Computed values

At the RPBE//rev-vdW-DF2 level, the loss of one Cl atom from adsorbed SiH2Cl2 to the Rh(100) surface, leaving SiH2Cl* and Cl* (remark: it probably has a faster way to split; no saddle was found on the path; a reactant or product has no intact minimum; further bonds break past the saddle) shows a top of the proposed energy profile, with the gas-phase reactant as the zero of energy of 0.39 eV.